| crystal | functional | mean screening shift of the O 1s core level [eV] |
|---|---|---|
| nitronium nitrate (dinitrogen pentoxide) | r²SCAN | 2.49 |